Simulation summary

1. Ag5Lu (space group C2/m, #12): DFT (r2SCAN) lattice parameter along the a axis 9.467 Å, unit-cell parameter b 4.112 Å, c-axis length 6.040 Å, mass per unit volume 10.61 g/cm^3, mean nearest-neighbour (NN) spacing 2.931 Å, conventional-cell β 108.0 °
2. NiAl3 (space group Pnma), Fe substituting for Al (3-fold site), 1 in 24: DFT (r2SCAN) lattice parameter along the a axis 6.607 Å, unit-cell parameter b 7.279 Å, c-axis length 4.732 Å, doped-site bond distance d_avg, averaged over the 3 nearest neighbours 2.505 Å, change in cell volume per atom -0.659 %